Calculated properties

* Mo2Si6Ti (C222, no. 21), (001) surface, 19.5 Å film: DFT (LDA) (remark: doubtful: it includes the strain energy of another functional's geometry) surface energy 2.48 J/m2
* TiW4 (C2/m, no. 12), (110) surface, 8.4 Å film: DFT-r2SCAN density of states within about 0.2 eV of the Fermi level 0.788 states/eV per atom
* dolomite-type B2O6SnSr, In substituting for Sn, 1 in 4: r²SCAN+rVV10 net spin moment of the cell 1 μB, largest spin moment on one atom 0.061 μB
* rutile-type O2Rh, Cl substituting for O, 1 in 16: DFT-PBE lattice constant a 4.602 Å, lattice constant c 3.143 Å, mean distance from the doped site to its 3 nearest neighbours 2.210 Å, change in volume per atom 4.339 %
* AlB3N4 (P-6m2, no. 187): DFT (LDA) formation energy -0.83 eV/atom
* ZrSnSe4 (P2/m), sheet, 2 layers: DFT (LDA) density of states within about 0.2 eV of the Fermi level 0.239 states/eV per atom
* C2CaO6Sr (Pmc21, no. 26), neutral O-site vacancy (site 1 of 4), 40-atom cell, from the pure elements: RPBE (remark: doubtful: it includes the strain energy of another functional's geometry) formation energy 4.31 eV
* AsGa2N (R3m, no. 160), (11-20) surface, 7.2 Å film: PBE+D3(BJ) calculated smallest direct gap 0.605 eV
* ordered AlP0.5As0.5 (R3m, no. 160), Sn substituting for As, 25% Sn: DFT-r2SCAN lattice constant a 3.956 Å, lattice constant c 19.84 Å, mean distance from the doped site to its 4 nearest neighbours 2.572 Å, change in volume per atom 3.587 %
* ZrGeSi4N8 (Pm): rev-vdW-DF2 calculated band gap 2.52 eV
* In2SeS (P3m1), sheet, 4 layers: PBE+D3(BJ) mean distance to the nearest neighbour 2.593 Å, height between the outermost atoms 29.65 Å, mean spacing of the layers 8.095 Å
* BaSrTi2O6 (R3m), neutral Ti vacancy (site 1 of 2), 30-atom cell: DFT-PBEsol mean outward shift of the defect site's first shell of neighbours 0.165 Å, largest shift of a host atom 0.358 Å
* orthorhombic GeNi, (100) surface, 7.9 Å film: DFT-PBEsol work function 4.69 eV
* C4Si3Ti (P3m1, no. 156), (11-20) surface, 7.8 Å film: DFT-PBEsol calculated smallest direct gap 0.767 eV
* ordered Ga0.4Al0.6As (Cm, no. 8), neutral Al-site vacancy (site 2 of 3), 30-atom cell, from the pure elements: DFT-r2SCAN (remark: doubtful) formation energy 4.35 eV
* Ta2Se5 (C2/m): vdW-DF-cx formation energy -0.62 eV/atom
* CdPbSe2 (Pmn21, no. 31), (100) surface, 8.1 Å film: PBE+D3(BJ) ionization energy 5.18 eV
* β-cristobalite O2Si (I-42d, no. 122), (110) surface, 7.1 Å film: r²SCAN+D4 ionization energy 8.33 eV; vs experiment: O2Si (amorphous): ionisation energy = 9.4 eV
* In2GaAlO6 (P-6m2), neutral H interstitial, 30-atom cell, from the pure elements: SevenNet-0 (machine-learned potential) formation energy 0.88 eV
* B2 MnNi (Pm-3m, no. 221), (110) surface, 12.2 Å film: PET-OMat-S (machine-learned potential) surface energy 1.79 J/m2
* AsLi2PZn2 (R3m, no. 160), (11-20) surface, 6.2 Å film: PET-OMat-S (machine-learned potential) surface energy 0.52 J/m2
* Ba2N (R-3m, no. 166), (11-20) surface, 10.1 Å film: r²SCAN+D3(BJ)+SOC work function 2.14 eV
* Al4GeO8 (C2/m): DFT-PBE (remark: doubtful: it includes the strain energy of another functional's geometry) formation energy -2.70 eV/atom
* rock-salt GeTe: DFT-r2SCAN (remark: doubtful: it includes the strain energy of another functional's geometry) formation energy 0.00 eV/atom; vs experiment: GeTe (R3m): formation enthalpy = -7.8 kcal/mol (298 K)
* Te (P3121, no. 152), Bi on a lattice site, 1 in 27: DFT-PBE substitution energy -0.13 eV
* ordered Mg0.5Hg0.5Te (R3m, no. 160), (11-20) surface, 6.9 Å film: DFT-PBEsol surface energy 0.29 J/m2
* MoN2Ti (P-6m2, no. 187): SevenNet-l3i5 (machine-learned potential) formation energy -1.00 eV/atom
* NbSSe (R3m, no. 160), 2D slab, 1 layer: PBE+D3(BJ) (remark: doubtful) work function 5.60 eV
* CuPSr (P63/mmc, no. 194): DFT-PBE density of states within about 0.4 eV of the Fermi level 0.129 states/eV per atom
* Ba2O9PbTiZr2 (P3m1, no. 156): DFT-PBE highest zone-centre vibration of the computed cell 774.4 cm⁻¹
* SrBi3 (Pm-3m), (111) surface, 11.5 Å film: vdW-DF-cx surface energy 0.62 J/m2
* CNNbTi (P-1, no. 2), neutral Ti-site vacancy, 32-atom cell: vdW-DF-C09 density of states within about 0.4 eV of the Fermi level 0.314 states/eV per atom